formula, space group, method, shear modulus [GPa], Young's modulus [GPa]
NbAlSrBaO6, "F-43m, #216", r2SCAN, 111, 277